{"formula": "In2O3 (amorphous)", "case": "In atom (bonded to 6 O; 3.44 Å from the defect) at an O vacancy holding one H (charge +1; as H on metal; the missing O was bonded to 4 In; nearest metals In at 2.0 Å, In at 2.4 Å, In at 2.5 Å, In at 2.6 Å and In at 3.4 Å)", "xc": "LAK on r2SCAN geometries", "remark": "such values missed their lab check, which had only other elements; a learned potential made the glass", "¹¹⁵In C_Q [MHz]": 135}